Computed values

1. SnC₂N₂Se₂ in P1̄, lattice parameters set to SnC₂N₂S₂ values: LAK (remark: doubtful) me* 1.20 m_e